DFT results

When (100) cleavage with O replacing N atoms at the fracture plane in TiN (titanium nitride) in Fm-3m, no. 225 (2.79 O per nm² or 1 per 4 primitive cells of the plane, neutral cell, cut between atomic planes 2.12 Å apart, with Ti and N outermost on both sides, with O on the relaxed surface after cleaving) is calculated with r2SCAN, the work function (of the face with O) is 2.6 eV.
We ran r2SCAN on (100) cleavage with Bi replacing Mo atoms at the fracture plane in Mo in Im-3m, no. 229 (2.52 Bi per nm² or 1 per 4 primitive cells of the plane, neutral cell, cut between atomic planes 1.58 Å apart, with Bi on the relaxed surface after cleaving) (remark: r2SCAN probably overstates the clean faces' magnetism) and found that its work function (of the face with Bi) is 3.5 eV.